DFT results

Formula	Space group	Theory	Mean atomic volume [Å3/atom]
ThGaY₄S₄	I4/m	PBEsol	21.8
PaO₄B	Pmma	r2SCAN+rVV10	15.2
AlInPd₂	P4/mmm	r²SCAN	15.8
Li₃AsSe₄	I-42m	r2SCAN+rVV10	23.4